Calculated properties

According to hybrid DFT (HSE06), Cu2ZnSiSe2Te2 (Fmm2) has a theoretical bandgap energy of 1.03 eV.
According to DFT-PBEsol, Ca3PbF8 (Pm-3m, #221) (biaxial ε∥ = +1.6%, (001) plane) has a minimum optical phonon frequency ω_min at the Γ point (imaginary modes negative) of 77.21 1/cm, a mean clamped-ion dielectric constant of 2.594, a directionally averaged long-wavelength refractive index of 1.611 and an extraordinary minus ordinary refractive index of -0.011.